First-principles data

Task: estimate the PET-OMat-S+D3(BJ) (machine-learned potential) result for Hf1 S4 Sn1 (space group P3̄m1, #164) (+1.2% equibiaxial strain in (0001)).
Answer: energy relative to the unstrained structure 3.370 meV per atom and ⟨σ_∥⟩ (tension positive) 1.956 GPa